crystal & space group & case & method & remark & result \\
\hline
c-zirconia & - & (211) face, outermost layer O (out of ZrO$_2$), subsurface ZrO (out of ZrO$_2$) and ZrO$_2$ & r²SCAN & - & O surface-atom displacement along the outward normal, referenced to the slab center 0.02 Å \\
1T-HfTe2 & P-3m1 & dilute Si solute & r²SCAN+rVV10 & it replaces Hf; with a chemical potential of -2.89 eV for the replaced atom & heat of solution with respect to the pure elemental solute 0.65 eV \\
HoAsO4 & I41/amd & As vacancy & r²SCAN with HSE06 band edges & 4f levels left out & (0/-) charge transition level above the VBM 3.42 eV; (0/-) charge transition level below the CBM 2.66 eV; (-/2-) charge transition level above the VBM 3.93 eV; (-/2-) charge transition level below the CBM 2.14 eV; (4-/5-) charge transition level above the VBM 4.68 eV; (4-/5-) charge transition level below the CBM 1.39 eV \\
SrZnSbF & P4/nmm & (100) surface, ending in SrZnSbF over SrZnSbF, from the bulk band edges & r²SCAN & - & E$_{vac}$ − E$_{CBM}$ 3.2 eV \\
Be2SeS & I-42d & - & r²SCAN & - & mean atomic volume 16 A^3/atom \\
WMoTe2Se2 & P-6m2 & W on Mo's site, in the growth that favours it most & r²SCAN+rVV10 with HSE06 band edges & - & formation energy at the VBM for charge state +2 0.61 eV; formation energy at the VBM for charge state +1 0.31 eV; formation energy at the VBM for charge state 0 0.10 eV \\
Hf$_2$Mg$_3$N$_6$Zr & C2/m & (131) face, outermost layer Hf2Mg3N6Zr, subsurface Hf2Mg3N6Zr & r²SCAN & - & occupied surface-state energy relative to the VBM 0.12 eV; direction-averaged surface stress (tensile positive) 3.2 N/m \\
B$_4$Ta$_3$ & Immm & (001) face, outermost layer Ta, subsurface B & r²SCAN & - & E$_{vac}$ − E$_F$ 4.1 eV \\